Calculated properties

Within DFT (r2SCAN), MnPd6Ga5 in Cmmm, No. 65 is found to have a (ρλ)_max (worst transport axis) of 10.9 ×10⁻¹⁶ Ω m² and a transport spin polarization of 14 %.
SrRhGa2 in Cmcm, No. 63 was studied in DFT (r2SCAN), where its (ρλ)_max (worst transport axis) equals 25.4 ×10⁻¹⁶ Ω m².
Within DFT (r2SCAN), Sr2MgZn2 in P4/mbm is found to have a (ρλ)_max (worst transport axis) of 17.5 ×10⁻¹⁶ Ω m².
Within DFT (r2SCAN), Sr2Ni5Si4 in C2/m is found to have a (ρλ)_max (worst transport axis) of 53.1 ×10⁻¹⁶ Ω m².
Within DFT (r2SCAN), WMn3B4 in Pm, No. 6 is found to have a (ρλ)_max (worst transport axis) of 27.1 ×10⁻¹⁶ Ω m² and a transport spin polarization of -11 %.
Sc2Co3Ga9 in C2/c, No. 15 was studied in DFT (r2SCAN), where its (ρλ)_max (worst transport axis) equals 30.8 ×10⁻¹⁶ Ω m².
Within DFT (r2SCAN), La2Pd3Ag6 in P-62m, No. 189 is found to have a (ρλ)_max (worst transport axis) of 24.4 ×10⁻¹⁶ Ω m².
Within DFT (r2SCAN), YSc4Se5 in Immm, No. 71 is found to have a (ρλ)_max (worst transport axis) of 11.9 ×10⁻¹⁶ Ω m².
Within DFT (r2SCAN), Rh4Sn3Te in Pm, No. 6 is found to have a (ρλ)_max (worst transport axis) of 64.2 ×10⁻¹⁶ Ω m².
Within DFT (r2SCAN), GdY2Mg3HgAl2 in Amm2 is found to have a (ρλ)_max (worst transport axis) of 88.1 ×10⁻¹⁶ Ω m².
Within DFT (r2SCAN), FrMn5Se8 in C2/m is found to have a (ρλ)_max (worst transport axis) of 61.5 ×10⁻¹⁶ Ω m² and a transport spin polarization of 100 %.
V2ZnAl in P4/mmm, No. 123 was studied in DFT (r2SCAN), where its (ρλ)_max (worst transport axis) equals 23.3 ×10⁻¹⁶ Ω m².